Relaxed structures from a DFT study of an extra He atom in amorphous Ti35Si22N43

They can include metastable forms, forms that only their symmetry keeps from distorting, and reference structures, such as a clean host or a free molecule. Many lattices were held, and may come from another functional. Learned potentials proposed many of the starting structures, and made any amorphous part.

A cell of the glass with one added He atom (1 He, 50 N, 26 Si and 40 Ti atoms), relaxed in r2SCAN:
117
Lattice="10.9218 0.0246 -0.2011 0.0218 11.1882 -0.069 -0.2009 -0.0712 10.9122" pbc="T T T"
Ti 9.277 5.045 -0.087
Ti 9.9 9.015 -0.14
N 9.434 7.156 -0.04
Si 8.088 0.6 0.111
Ti 10.287 2.111 0.242
N 0.958 9.621 0.303
N 4.61 1.047 0.43
Ti 6.957 9.525 0.362
N 6.557 7.518 0.5
Ti 4.263 10.124 0.684
Ti 3.2 6.197 0.801
Ti 6.062 5.533 0.886
N 3.429 8.294 0.903
Si 1.089 0.005 1.082
N 9.032 3.376 1.068
N 1.215 6.853 1.144
N 6.1 3.376 1.262
Si 1.743 8.478 1.34
N 3.109 3.043 1.541
Ti 8.261 7.371 1.648
Ti 6.253 1.122 1.689
Si 3.615 1.416 1.806
N 9.215 9.261 1.813
N 10.761 0.633 1.9
Si 1.414 3.169 1.93
N 5.84 10.25 1.925
N 2.605 0.03 1.992
Si 0.004 5.837 1.967
Ti 8.998 0.021 2.224
N 4.392 5.756 2.291
Ti 7.727 3.659 2.478
N 7.477 5.621 2.458
Ti 4.75 3.774 2.814
N 0.83 4.576 2.807
N 1.164 9.057 2.904
N 10.181 6.932 2.977
Si 10.411 8.69 2.989
N 7.801 1.442 3.141
N 4.657 1.631 3.176
He 1.863 6.68 3.424
N 7.019 8.057 3.428
Si 5.949 9.427 3.418
N 1.346 2.234 3.551
Ti 2.778 10.098 3.877
Ti 0.634 0.389 4.008
Si 7.112 6.397 3.952
Ti 4.264 6.857 3.988
N 4.376 8.858 3.954
N 6.41 3.523 4.121
N 9.617 3.423 4.226
Si 0.418 3.605 4.173
Si 8.88 1.869 4.427
Ti 6.175 1.546 4.51
N 3.723 4.046 4.535
N 9.708 8.778 4.604
Ti 3.089 2.036 4.7
Si 9.886 7.005 4.736
N 6.582 10.461 4.752
N 9.991 0.619 4.864
N 5.735 6.053 4.928
N 8.387 6.256 5.134
N 3.745 0.197 5.332
Ti 7.684 8.809 5.293
N 1.284 10.001 5.291
N 2.964 6.647 5.416
N 1.353 3.982 5.594
Ti 5.412 4.169 5.611
Si 2.811 4.916 5.707
N 8.008 1.943 5.935
Ti 4.84 9.705 5.897
N 0.247 6.704 5.991
Ti 8.643 4.125 6.136
Ti 1.695 8.127 6.109
Ti 10.441 10.1 6.086
N 5.21 2.241 6.22
N 5.915 8.164 6.344
Ti 2.08 0.065 6.667
Ti 7.584 11.129 6.731
Ti 9.968 1.589 6.816
Si 4.447 0.88 6.888
Ti 7.013 6.515 6.861
Si 0.452 3.653 7.083
N 6.809 4.487 7.104
Ti 4.242 6.977 7.122
N 3.753 4.895 7.212
N 5.739 11.01 7.447
Si 8.588 8.544 7.549
Ti 6.797 2.567 7.576
Si 0.343 5.951 7.55
N 0.331 0.281 7.75
Si 3.225 9.337 7.916
Si 9.154 5.661 8.224
Ti 6.011 9.054 8.265
Si -0.104 8.453 8.418
N 5.723 6.918 8.588
Si 9.398 3.323 8.746
Si 2.155 7.396 8.712
Ti 5.608 4.836 8.812
Si 3.26 0.96 8.869
Si 8.491 1.179 8.912
Ti 2.558 4.63 8.914
Ti 1.008 2.007 8.98
N 5.646 2.728 9.221
Si 8.142 10.052 9.226
Ti 1.191 10.436 9.228
N 2.829 2.653 9.319
Ti 5.642 0.499 9.637
Ti 7.473 6.97 9.7
N 5.097 9.665 10.033
N 7.096 5.023 10.191
Ti 0.2 6.529 10.158
Ti 4.687 7.638 10.253
Si 0.47 4.08 10.426
N 4.132 5.121 10.362
N 0.709 0.816 10.536
Ti 7.202 3.026 10.57
Ti 4.345 3.051 10.698

A cell of the glass with one added He atom (1 He, 50 N, 26 Si and 40 Ti atoms), relaxed in r2SCAN:
117
Lattice="10.9218 0.0246 -0.2011 0.0218 11.1882 -0.069 -0.2009 -0.0712 10.9122" pbc="T T T"
Ti 9.924 8.98 -0.21
Ti 9.323 5.029 -0.147
N 9.482 7.121 -0.102
Si 8.051 0.628 0.098
Ti 10.259 2.084 0.274
N 0.965 9.592 0.288
N 4.554 1.052 0.414
Ti 6.979 9.525 0.371
N 6.592 7.506 0.482
Ti 4.269 10.123 0.691
Ti 3.212 6.21 0.839
Ti 6.063 5.49 0.871
N 3.434 8.283 0.906
N 9.015 3.377 1.022
Si 1.102 11.166 0.999
N 1.228 6.819 1.156
N 6.078 3.381 1.27
Si 1.741 8.456 1.342
N 3.063 3.064 1.572
Ti 8.292 7.346 1.613
Ti 6.211 1.146 1.667
Si 3.573 1.426 1.789
N 9.2 9.244 1.754
N 10.737 0.599 1.872
N 5.836 10.249 1.923
N 2.589 0.021 1.993
Si 1.364 3.182 1.96
Si -0.012 5.824 1.968
Ti 8.985 11.185 2.126
N 4.357 5.755 2.346
N 7.472 5.613 2.446
Ti 7.729 3.652 2.504
Ti 4.723 3.787 2.84
N 0.726 4.547 2.875
N 10.148 6.942 2.935
N 1.154 9.047 2.907
Si 10.388 8.696 2.966
N 7.686 1.355 3.12
N 4.628 1.642 3.154
N 7.019 8.069 3.42
Si 5.933 9.423 3.413
N 1.258 2.211 3.511
He 1.882 6.615 3.521
Si 7.103 6.407 3.923
Ti 2.763 10.094 3.883
Ti 0.584 0.359 3.996
N 9.366 3.367 4.025
Ti 4.235 6.851 4.049
N 4.36 8.865 3.958
N 6.399 3.509 4.143
Si 0.195 3.5 4.186
Si 8.757 1.786 4.393
Ti 6.085 1.507 4.511
Ti 3.002 2.048 4.624
N 9.702 8.764 4.594
Si 9.886 6.989 4.696
N 9.903 0.574 4.788
N 3.563 4.05 4.752
N 6.552 10.461 4.758
N 5.739 6.05 4.904
N 8.385 6.24 5.098
N 3.722 0.242 5.332
Ti 7.678 8.82 5.288
N 1.277 10.055 5.302
Ti 5.417 4.169 5.639
N 3.027 6.695 5.567
N 0.298 6.624 5.848
N 7.957 1.889 5.928
Ti 4.829 9.726 5.888
Ti 8.485 4.09 5.975
Si 2.953 5.022 6.039
Ti 1.66 8.188 6.146
Ti 10.443 10.092 6.082
N 5.251 2.253 6.254
Si 1.056 2.936 6.335
N 5.912 8.188 6.346
Ti 1.982 0.329 6.63
Ti 7.539 11.143 6.748
Ti 9.938 1.556 6.772
Ti 7.057 6.544 6.844
Si 4.43 0.913 6.876
N 1.585 4.52 7.011
N 6.857 4.5 7.093
Ti 4.317 7.115 7.193
N 4.105 5.01 7.357
Si 0.502 5.869 7.381
N 5.694 11.023 7.457
Ti 6.816 2.576 7.592
Si 8.6 8.553 7.561
N 0.218 0.216 7.797
Si 3.199 9.405 7.923
Si 9.284 5.637 8.09
Si -0.066 8.385 8.337
Ti 6.025 9.093 8.289
Si 9.552 3.348 8.602
N 5.793 6.958 8.6
Si 2.188 7.403 8.716
Si 3.22 1.05 8.818
Ti 5.622 4.863 8.771
Si 8.518 1.243 8.921
Ti 0.926 1.963 8.982
Ti 2.671 4.666 8.963
N 5.638 2.753 9.226
Si 8.16 10.093 9.223
Ti 1.17 10.391 9.184
N 2.794 2.714 9.287
Ti 5.593 0.514 9.633
Ti 7.529 6.962 9.691
N 5.106 9.671 10.038
Ti 0.279 6.469 10.105
N 7.151 5.026 10.181
Ti 4.726 7.641 10.269
Si 0.492 4.029 10.401
N 4.19 5.171 10.398
N 0.724 0.802 10.528
Ti 7.183 3.049 10.593
Ti 4.356 3.064 10.721

A cell of the glass after its guest was taken out (50 N, 26 Si and 40 Ti atoms), relaxed in r2SCAN:
116
Lattice="10.9218 0.0246 -0.2011 0.0218 11.1882 -0.069 -0.2009 -0.0712 10.9122" pbc="T T T"
Ti 9.925 8.981 -0.201
Ti 9.329 5.033 -0.139
N 9.483 7.122 -0.095
Si 8.055 0.625 0.098
Ti 10.259 2.083 0.277
N 0.97 9.585 0.303
N 4.557 1.053 0.414
Ti 6.972 9.523 0.365
N 6.589 7.507 0.478
Ti 4.269 10.121 0.688
Ti 3.212 6.205 0.846
Ti 6.067 5.493 0.865
N 3.44 8.277 0.908
N 9.022 3.381 1.027
Si 1.106 11.163 1.004
N 1.24 6.816 1.18
N 6.081 3.382 1.268
Si 1.751 8.45 1.359
N 3.07 3.062 1.574
Ti 8.289 7.349 1.617
Ti 6.215 1.146 1.665
Si 3.578 1.424 1.79
N 9.213 9.244 1.764
N 10.741 0.597 1.878
N 5.84 10.251 1.917
N 2.593 0.019 1.998
Si 1.375 3.195 1.972
Si 0.009 5.829 1.996
Ti 8.989 11.183 2.128
N 4.358 5.749 2.343
N 7.466 5.618 2.447
Ti 7.733 3.657 2.504
Ti 4.73 3.783 2.841
N 0.761 4.566 2.906
N 10.145 6.939 2.946
N 1.167 9.027 2.926
Si 10.396 8.689 2.977
N 7.693 1.361 3.119
N 4.634 1.64 3.156
N 7.016 8.072 3.418
Si 5.937 9.431 3.411
N 1.259 2.212 3.511
Si 7.088 6.41 3.924
N 4.363 8.878 3.95
Ti 2.762 10.095 3.888
Ti 0.583 0.365 4.005
N 9.374 3.372 4.024
Ti 4.221 6.866 4.019
N 6.405 3.517 4.146
Si 0.204 3.502 4.197
Si 8.764 1.792 4.392
Ti 6.096 1.517 4.509
Ti 3.004 2.042 4.621
N 9.703 8.762 4.602
N 3.565 4.029 4.745
Si 9.874 6.986 4.703
N 9.902 0.576 4.794
N 6.556 10.467 4.757
N 5.717 6.057 4.902
N 8.369 6.242 5.099
N 3.716 0.24 5.336
Ti 7.677 8.823 5.288
N 1.272 10.059 5.305
N 2.977 6.679 5.486
Ti 5.41 4.174 5.639
N 7.96 1.895 5.927
N 0.273 6.621 5.868
Ti 4.826 9.725 5.885
Ti 8.475 4.093 5.969
Si 2.936 5.019 6.008
Ti 1.645 8.178 6.121
Ti 10.441 10.093 6.09
N 5.253 2.252 6.253
Si 1.061 2.926 6.339
N 5.918 8.191 6.338
Ti 1.981 0.329 6.636
Ti 7.537 11.146 6.744
Ti 9.935 1.555 6.779
Ti 7.056 6.546 6.847
Si 4.431 0.913 6.874
N 1.583 4.517 7.005
N 6.853 4.503 7.093
Ti 4.317 7.106 7.161
N 4.094 5.023 7.33
Si 0.497 5.86 7.39
N 5.693 11.021 7.456
Ti 6.815 2.579 7.59
Si 8.6 8.553 7.56
N 0.217 0.213 7.805
Si 3.192 9.396 7.907
Si 9.282 5.633 8.1
Si -0.069 8.383 8.343
Ti 6.02 9.091 8.284
Si 9.552 3.346 8.608
N 5.786 6.961 8.589
Si 2.185 7.397 8.697
Si 3.221 1.054 8.818
Ti 5.62 4.867 8.765
Si 8.513 1.241 8.921
Ti 0.925 1.961 8.986
Ti 2.67 4.669 8.953
N 5.638 2.756 9.225
Si 8.158 10.088 9.223
Ti 1.171 10.387 9.188
N 2.795 2.718 9.286
Ti 5.595 0.514 9.63
Ti 7.527 6.963 9.689
N 5.101 9.668 10.034
Ti 0.285 6.468 10.113
N 7.152 5.027 10.178
Ti 4.721 7.633 10.263
Si 0.498 4.029 10.413
N 4.192 5.176 10.393
N 0.728 0.799 10.533
Ti 7.187 3.049 10.591
Ti 4.357 3.067 10.72

A cell of the glass after its guest was taken out (50 N, 26 Si and 40 Ti atoms), relaxed in r2SCAN:
116
Lattice="10.9218 0.0246 -0.2011 0.0218 11.1882 -0.069 -0.2009 -0.0712 10.9122" pbc="T T T"
Ti 9.936 8.982 -0.203
Ti 9.321 5.042 -0.148
N 9.471 7.127 -0.131
Si 8.122 0.636 0.108
Ti 10.327 2.128 0.348
N 0.964 9.605 0.347
Ti 6.997 9.532 0.366
N 4.633 1.065 0.473
N 6.582 7.517 0.466
Ti 4.288 10.141 0.69
Ti 3.231 6.196 0.778
Ti 6.063 5.535 0.882
N 3.449 8.302 0.905
N 9.023 3.413 1.054
N 1.239 6.831 1.143
Si 1.126 11.175 1.066
N 6.123 3.395 1.284
Si 1.766 8.453 1.363
N 3.107 3.055 1.635
Ti 8.284 7.37 1.615
Ti 6.284 1.136 1.708
Si 3.642 1.433 1.846
N 9.231 9.266 1.759
N 5.872 10.279 1.92
N 2.628 0.043 2.037
N 10.802 0.637 1.985
Si 0.012 5.852 1.973
Si 1.422 3.194 2.065
Ti 9.02 0.018 2.235
N 4.378 5.751 2.279
Ti 7.712 3.7 2.5
N 7.427 5.658 2.455
Ti 4.797 3.796 2.914
N 0.803 4.634 2.904
N 10.126 6.949 2.929
N 1.189 8.997 2.936
Si 10.409 8.699 2.975
N 7.809 1.481 3.131
N 4.719 1.648 3.204
N 6.989 8.107 3.401
Si 5.935 9.479 3.42
N 1.343 2.348 3.725
Si 6.995 6.46 3.917
Ti 4.162 6.93 3.912
N 4.359 8.924 3.949
Ti 2.75 10.127 3.897
Ti 0.638 0.465 4.105
N 6.511 3.648 4.239
Si 0.372 3.7 4.291
Si 8.871 1.814 4.431
N 9.64 3.365 4.388
Ti 6.227 1.613 4.578
N 3.592 4.016 4.568
N 9.678 8.78 4.582
Ti 3.171 1.978 4.697
Si 9.805 7.01 4.684
N 6.571 10.494 4.762
N 9.915 0.549 4.854
N 5.598 6.116 4.896
N 8.286 6.267 5.07
N 2.86 6.683 5.313
Ti 7.67 8.836 5.286
N 1.259 10.047 5.311
N 3.725 0.173 5.406
Ti 8.06 4.08 5.672
Ti 5.28 4.244 5.716
Si 2.772 4.992 5.693
N 1.118 4.279 5.842
N 7.935 1.9 5.917
N 0.171 6.699 5.908
Ti 4.827 9.719 5.903
Ti 1.602 8.154 6.083
Ti 10.423 10.099 6.119
N 5.149 2.256 6.233
N 5.945 8.193 6.335
Ti 2.016 0.206 6.712
Ti 7.562 11.143 6.726
Ti 10.006 1.569 6.757
Si 1.514 2.714 6.773
Si 4.423 0.887 6.939
Ti 7.039 6.536 6.866
Ti 4.295 7.038 7.028
N 6.76 4.52 7.145
Si 0.42 5.524 7.149
N 3.773 4.935 7.167
N 5.719 11.028 7.47
Ti 6.741 2.563 7.561
Si 8.612 8.55 7.557
N 0.202 0.197 7.861
Si 3.184 9.324 7.907
Si 9.288 5.617 8.072
Si -0.038 8.313 8.314
Ti 6.036 9.077 8.269
N 5.716 6.94 8.574
Si 2.177 7.323 8.632
Si 9.557 3.33 8.677
Ti 5.626 4.858 8.795
Si 3.211 0.927 8.923
Si 8.504 1.257 8.896
Ti 2.622 4.516 8.86
Ti 0.951 1.979 9.048
Si 8.177 10.101 9.216
Ti 1.134 10.399 9.236
N 5.652 2.738 9.258
N 2.849 2.601 9.483
Ti 5.639 0.505 9.657
Ti 7.497 6.954 9.673
N 5.123 9.687 10.039
Ti 0.264 6.479 10.111
N 7.122 5.029 10.167
Ti 4.714 7.677 10.239
Si 0.513 4.052 10.435
N 4.137 5.098 10.36
N 0.694 0.793 10.598
Ti 7.213 3.045 10.591
Ti 4.331 3.057 10.73

A cell of the glass with one added He atom (1 He, 50 N, 26 Si and 40 Ti atoms), relaxed in r2SCAN:
117
Lattice="11.4651 0.0231 -0.1139 0.0274 11.0748 -0.0716 -0.1102 -0.068 10.8842" pbc="T T T"
N 1.675 0.391 0.036
N 7.249 4.964 0.04
Ti 4.024 6.804 -0.048
Si 7.4 2.042 0.149
N 4.075 3.11 0.11
Si 6.611 6.615 0.156
N 7.075 9.801 0.169
Ti 10.726 8.109 0.428
N 4.638 0.154 0.626
Ti 2.699 4.361 0.764
Ti 2.946 1.562 0.877
Ti 5.613 4.184 0.898
Si 6.347 0.081 1.025
N 3.687 8.476 1.022
Ti 0.389 10.443 1.014
Si 9.513 2.27 1.085
Ti 8.145 8.415 1.163
Ti 8.768 5.22 1.332
N 9.742 9.988 1.263
N 1.472 2.884 1.516
N 4.049 5.676 1.726
N 9.539 7 1.773
Ti 0.049 4.235 1.955
Ti 2.116 7.602 2.039
N 0.444 8.598 2.138
Ti 5.301 7.399 2.226
Ti 3.676 10.144 2.205
N 9.119 1.436 2.667
Si 9.945 10.99 2.689
N 6.41 0.087 2.784
N 3.146 1.053 2.77
N 7.199 8.288 2.821
N 5.416 3.52 2.934
N 0.749 5.934 2.864
N 0.189 0.16 3.037
N 8.165 4.72 3.108
Ti 1.287 1.833 3.21
Si 4.48 4.96 3.244
Ti 10.821 7.335 3.255
Ti 4.943 1.598 3.373
Ti 9.334 3.172 3.502
N 4.808 9.086 3.485
Si 6.459 9.601 3.542
N 11.272 3.399 3.662
Ti 1.163 9.613 3.745
Ti 7.849 6.564 3.757
N 5.628 6.111 3.921
N 2.527 7.344 4.043
N 9.164 10.363 4.033
N 3.072 4.579 4.093
Si 1.851 5.767 4.192
Ti 7.758 0.692 4.369
Ti 6.767 3.997 4.432
Si 3.585 8.498 4.619
N 2.831 10.042 4.843
N 8.051 2.577 4.907
N 9.435 6.961 4.917
He 10.758 1.065 5.045
N 11.375 8.817 5.031
N 4.301 1.447 5.212
N 6.879 9.99 5.158
N 1.602 2.341 5.381
Si 0.358 3.569 5.385
Ti 8.965 9.083 5.415
Ti 4.872 10.544 5.382
Ti 3.463 3.211 5.568
Si 5.825 6.837 5.557
N 0.96 5.27 5.664
N 5.462 3.695 5.891
N 4.618 8.105 5.912
Ti 2.536 0.638 6.071
Ti 11.16 7.127 6.152
N 10.639 3.247 6.458
Si 11.244 9.846 6.478
Ti 8.307 6.378 6.55
Ti 8.669 2.68 6.746
Ti 5.573 1.866 6.801
Si 5.075 5.068 6.807
N 1.021 10.956 6.924
N 3.388 4.777 7.104
Si 1.882 5.531 7.199
Ti 6.995 10.256 7.152
N 8.239 4.499 7.332
Si 9.3 0.114 7.429
Ti 11.384 1.594 7.394
N 1.855 7.204 7.426
N 8.153 8.405 7.415
N 10 6.495 7.722
Ti 3.92 8.246 7.775
N 11.19 8.722 7.819
Si 4.525 10.951 7.907
Ti 10.186 4.571 8.009
Si 3.281 2.01 8.143
N 0.848 4.775 8.39
N 5.732 4.928 8.392
Si 9.603 8.07 8.353
N 5.498 9.58 8.582
Si 7.301 1.334 8.664
Si 1.18 8.074 8.766
Si 5.478 6.599 8.899
Ti 2.011 10.992 8.882
Si 1.378 3.132 8.968
Ti 7.348 3.952 9.156
Ti 4.01 4.219 9.248
N 2.546 9.051 9.161
Si 10.891 11.036 9.225
Si 9.538 2.15 9.255
Ti 7.011 8.518 9.354
Ti 4.983 1.606 10.016
N 9.099 8.451 9.965
Si 0.854 5.54 10.052
N 2.621 5.487 10.095
N 0.506 7.247 10.132
Ti 4.219 9.58 10.22
Ti 8.831 10.671 10.437
Si 10.28 4.275 10.471
Ti 0.182 1.999 10.821

A cell of the glass with one added He atom (1 He, 50 N, 26 Si and 40 Ti atoms), relaxed in r2SCAN:
117
Lattice="11.4651 0.0231 -0.1139 0.0274 11.0748 -0.0716 -0.1102 -0.068 10.8842" pbc="T T T"
N 1.684 0.385 0.019
N 7.277 4.936 0.047
Ti 4.036 6.761 -0.011
Si 7.418 2.017 0.142
Si 6.62 6.584 0.128
N 4.075 3.105 0.179
N 7.113 9.805 0.164
Ti 10.722 8.025 0.508
N 4.638 0.134 0.586
Ti 2.951 1.568 0.879
Ti 5.635 4.127 0.898
Si 6.344 0.062 1.007
Ti 2.711 4.429 0.99
N 3.674 8.45 1.022
Ti 0.408 10.445 0.975
Si 9.516 2.205 1.104
Ti 8.074 8.325 1.137
N 9.798 9.934 1.292
Ti 8.775 5.244 1.364
N 1.471 2.823 1.492
N 4.257 5.611 1.741
N 9.495 7.027 1.824
Ti 0.089 4.167 1.936
Ti 2.076 7.588 1.991
Ti 5.332 7.387 2.244
N 0.432 8.584 2.154
Ti 3.733 10.148 2.176
N 1.361 5.621 2.396
N 9.098 1.343 2.715
Si 9.989 10.954 2.705
N 6.387 0.072 2.767
N 3.196 1.052 2.763
N 7.169 8.299 2.828
N 0.213 0.169 3.038
N 5.551 3.492 2.969
Ti 1.308 1.803 3.237
N 8.243 4.744 3.175
Si 4.627 4.926 3.281
Ti 4.988 1.597 3.405
Ti 10.193 8.293 3.431
Ti 9.339 3.124 3.495
N 4.787 9.066 3.485
Si 6.421 9.611 3.535
N 11.275 3.363 3.625
He 10.691 5.758 3.648
Ti 1.215 9.623 3.728
Ti 7.826 6.563 3.779
N 9.261 10.059 3.946
Si 1.979 5.704 4.027
N 5.699 6.13 3.956
N 2.51 7.339 3.979
N 3.234 4.565 4.142
Ti 7.84 0.643 4.361
Ti 6.852 4.008 4.516
Si 3.562 8.479 4.611
N 8.036 2.515 4.914
N 2.843 10.033 4.88
N 9.321 7.193 4.998
N 4.322 1.436 5.234
N 0.054 8.849 5.18
N 6.838 10.008 5.166
N 1.618 2.357 5.337
Si 0.369 3.584 5.337
Ti 4.843 10.522 5.405
N 0.977 5.309 5.516
Ti 3.473 3.207 5.602
Si 5.82 6.843 5.603
Ti 8.652 9.136 5.586
N 5.479 3.682 5.92
N 4.584 8.084 5.911
Ti 11.085 7.174 6.036
Ti 2.521 0.634 6.057
N 10.649 3.298 6.414
Si 11.232 9.896 6.467
Ti 8.268 6.401 6.589
Ti 8.678 2.684 6.736
Ti 5.563 1.865 6.822
Si 5.06 5.058 6.823
N 1.021 10.988 6.944
N 3.369 4.776 7.085
Si 1.877 5.559 7.103
Si 9.273 0.142 7.232
Ti 6.903 10.293 7.218
Ti 11.344 1.604 7.341
N 8.214 4.506 7.317
N 1.882 7.217 7.425
N 8.101 8.425 7.522
N 10.003 6.527 7.693
Ti 3.851 8.23 7.768
N 11.16 8.751 7.8
Si 4.471 10.934 7.913
Ti 10.171 4.594 7.972
Si 3.281 2.013 8.153
N 0.868 4.795 8.316
N 5.68 4.913 8.42
Si 9.604 8.079 8.387
N 5.464 9.587 8.643
Si 7.328 1.337 8.664
Si 1.141 8.077 8.739
Si 1.338 3.118 8.886
Si 5.412 6.592 8.906
Ti 1.978 11.018 8.872
Ti 7.302 3.943 9.143
N 2.48 9.072 9.146
Si 10.753 0.004 9.228
Si 9.548 2.231 9.259
Ti 3.969 4.195 9.316
Ti 6.992 8.495 9.36
Ti 4.995 1.601 10.023
Si 0.824 5.55 9.963
N 9.116 8.438 10.002
N 0.497 7.25 10.118
Ti 4.131 9.562 10.198
N 2.543 5.435 10.268
Si 10.365 4.343 10.47
Ti 8.855 10.597 10.528
Ti 0.182 1.987 10.801

A cell of the glass with one added He atom (1 He, 50 N, 26 Si and 40 Ti atoms), relaxed in r2SCAN:
117
Lattice="11.0478 -0.1079 -0.0498 -0.1122 11.6351 0.0535 -0.0484 0.055 11.3222" pbc="T T T"
Si 8.095 5.778 0.011
N 3.32 6.122 0.032
N 8.763 0.751 0.209
N 3.971 10.21 0.21
Ti 5.946 3.255 0.511
N 8.198 7.462 0.469
Si 6.706 8.439 0.522
N 4.093 3.635 0.627
Si 10.821 4.682 0.727
N 5.197 1.229 1.015
Ti 3.294 1.919 1.01
N 9.094 4.817 1.1
Si 0.344 6.991 1.323
Si 3.628 5.11 1.394
Ti 9.853 8.864 1.368
Ti 9.585 0.617 1.9
Si 1.295 3.396 1.89
N 3.493 8.231 2.014
N 2.099 10.962 2.008
N 6.219 8.446 2.14
Ti 3.923 10.226 2.22
N 4.926 5.797 2.341
N 10.425 10.534 2.301
N 6.592 3.399 2.4
Ti 9.149 6.499 2.446
N 2.373 4.717 2.55
Si 4.898 7.489 2.649
Ti 1.672 8.677 2.613
Ti 5.414 1.701 2.885
N 9.803 2.274 2.894
N 8.226 0.004 3.019
N 3.542 1.938 3.15
Ti 8.59 3.861 3.052
Si 0.783 11.374 3.085
Si 6.096 4.87 3.237
N 9.036 8.319 3.227
N 5.11 11.294 3.368
Ti 0.806 5.718 3.588
Si 0.391 1.998 3.674
Ti 7.082 8.162 3.993
Ti 9.132 10.148 4
Si 6.711 11.397 3.966
N 9.721 5.596 4.099
Ti 2.661 3.432 4.182
N 1.438 7.44 4.175
N 5.105 7.809 4.338
N 3.055 9.851 4.279
Ti 3.42 0.449 4.532
N 6.739 1.342 4.587
Ti 8.847 1.576 4.559
N 7.079 9.962 4.825
N 8.526 3.428 5.091
Ti 7.731 5.277 5.117
Ti 9.588 7.536 5.09
Ti 3.227 7.782 5.138
Ti 4.942 9.781 5.073
Si 1.496 10.243 5.06
N 1.171 4.331 5.252
Si 4.855 4.535 5.375
N 3.851 5.944 5.703
N 7.676 7.276 5.824
Ti 10.483 4.91 5.923
N 9.642 9.549 5.901
Si 5.73 1.381 5.982
Si 0.94 7.332 5.979
N 4.701 11.546 6.045
Ti 0.832 2.565 6.239
Ti 5.614 7.064 6.289
Si 9.629 11.385 6.363
Si 3.674 2.624 6.529
N 4.193 8.821 6.597
Ti 7.776 9.111 6.718
Ti 2.377 5.362 6.833
Si 1.387 0.069 6.911
Ti 8.485 3.011 7.083
N 6.951 1.419 7.234
N 10.529 3.347 7.22
Ti 0.08 9.331 7.217
Si 6.402 4.647 7.279
Ti 8.287 6.404 7.7
Ti 4.524 10.606 7.721
N 6.437 10.197 7.836
Si 7.554 11.539 7.752
Si -0.09 6.807 8.007
Ti 3.321 7.875 8.061
N 5.277 7.158 8.282
Ti 5.607 2.369 8.518
N 8.141 8.239 8.557
N 5.381 4.333 8.705
N 2.915 5.893 8.65
Si 2.142 10.187 8.683
Ti 2.897 1.024 8.932
Ti 10.235 4.391 8.965
N 4.739 0.491 9.091
Ti 6.244 8.597 9.109
N 8.23 0.184 9.255
N 8.938 2.969 9.281
Ti 7.367 4.214 9.495
He 0.045 1.623 9.678
N 8.765 5.744 9.72
Ti 4.777 5.954 9.802
Ti 9.495 7.794 9.886
Si -0.113 10.122 9.898
Si 8.225 1.676 10.108
Ti 1.712 6.013 10.144
N 6.631 2.357 10.264
N 0.378 4.601 10.504
Si 8.23 10.905 10.748
N 2.487 1.128 10.785
N 5.48 7.771 10.793
N 9.45 9.736 10.83
Si 1.109 8.428 10.896
Ti 5.161 11.558 10.951
N 6.518 5.077 11.124
N 6.746 10.102 11.086
Ti 3.603 8.235 11.272
Ti 2.024 10.903 11.31
